Calculated properties

- Ta₂CN (P4/mmm): DFT-r2SCAN surface energy of the lowest termination of the easiest face at the C-rich limit 1.45 J/m², work function of the lowest termination of the easiest face at the C-rich limit 3.00 eV
- HfTi₂Ta₂C₄As (P6₃/mmc), rich: C: DFT-PBEsol surface energy of the lowest termination of the easiest face at the C-rich limit 1.02 J/m², work function of the lowest termination of the easiest face at the C-rich limit 5.35 eV